{"compound": "hydroxyl-covered monoclinic HfO₂(001) with a bridging OH density of 7.6 × 10¹⁴ cm⁻²", "system": "surface Hf atom (bonded to 6 O, and to N of the adsorbate; 1.0 Å below the adsorbate-free surface's top heavy atom) beside reacted Hf(NMe2)4 (turned into C8H25HfN4 (with H from the slab, on Hf and O)), at a coverage of 0.95/nm²", "method": "HSE06 ΔSCF on r2SCAN+rVV10 geometries", "remark": "its lab check passed, but had no case like this; other products may be lower; less sure for a transition metal in a compound", "Hf 4f7/2 chemical shift referenced to the substrate's own Hf 4f7/2 line [eV]": 0.08}